Calculated properties

r2SCAN+rVV10 gives the reaction O-H* + GaEt3 → O-GaEt2* + C2H6 (first ligand exchange) on α-cristobalite SiO2(101) terminated by 4.9 non-geminal single silanol groups per nm² (1.63 nm² surface cell) a d(H–C) at the TS (bond formed) of 1.47 Å, a d(Ga–O) at the TS (bond formed) of 2.14 Å, a TS bond length of the O–H bond that is cleaved of 1.19 Å, a TS bond length of the Ga–C bond that is cleaved of 2.16 Å and a lower bound on the imaginary vibrational wavenumber of the transition state of 1131 cm^-1.